DFT results

formula & symmetry & theory & remark & mixing energy relative to Ba₂Au₂Sn and Sr₂Au₂Sn in the Immm structure [meV/atom] \\
\hline
monoclinic Ba₃SrAu₄Sn₂ & C2 & LDA & doubtful: it includes the strain energy of another functional's geometry & 6.705 \\